First-principles data

When HgAlTeI [P3m1] is calculated with r²SCAN+rVV10, the layer strain upon isolation from the bulk is 0.0 %, the bulk layer spacing d is 9.68 Å and the d_min (interlayer, atom to atom) is 3.88 Å.
We ran HSE on a (001)-oriented surface of calcium manganese hafnium oxide (Ca₂MnHfO₆) [P2₁/c] (top layer 2 O, then MnHf, from the bulk band edges) and found that its E_vac − E_VBM is 7.25 eV.
We ran r²SCAN+rVV10 on C₂H₄LiO₅P (021) [P2₁/c] (top layer half a layer of H, then LiO) and found that its displacement of surface hydrogen atoms away from the middle of the slab is -0.18 Å.
We ran r²SCAN with HSE06 band edges on the point defect Cl_N in La(CN₂)Cl [P2₁/m] (2e site (0.12, 0.25, 0.88)) (remark: further charges may be stable) and found that its zero-phonon energy for hole capture at a centre of charge -2 is 3.23 eV, its Franck-Condon shift dFC for capture of a hole by a center of charge -2 is 0.80 eV, its mean phonon energy ħω for hole capture at q = -2 is 102 meV, its classical barrier for nonradiative hole capture in charge state -2 is 1.85 eV, its photoluminescence peak energy for radiative recombination of a valence-band hole with the defect in charge state -2 is 2.43 eV and its emission bandwidth at room temperature for hole capture by a center of charge -2 is 0.69 eV.
We ran HSE on Li₁₆Ta₂ON₈ (0001) [R3̄] (top layer 3 Li, then 3 N, from the bulk band edges) and found that its conduction band minimum below the vacuum level is -0.56 eV.
When a neutral Ni vacancy in CaNi2Si [P63/mmc] (Ni-rich) is calculated with r²SCAN, the formation energy before geometry optimization is 1.15 eV and the total magnetic moment change ΔM is 0.0 Bohr magnetons.
We ran HSE on the point defect v_P in RuPSe [P2₁/c] (remark: further charges may be stable) and found that its acceptor ionization energy (0/-) is 0.43 eV, its (0/-) CTL below the CBM is 0.39 eV, its (-/2-) CTL above the VBM is 0.74 eV and its (-/2-) CTL below the CBM is 0.08 eV.
When W on Bi's site in Bi2W2O9 [Pbcn] is calculated with r²SCAN with HSE06 band edges (remark: further charges may be stable), the mean phonon energy ħω for hole capture at q = +2 is 77 meV, the S (Huang–Rhys, lower bound) for h⁺ capture at q = +2 is 9.5 and the emission bandwidth at room temperature for hole capture by a center of charge +2 is 0.59 eV.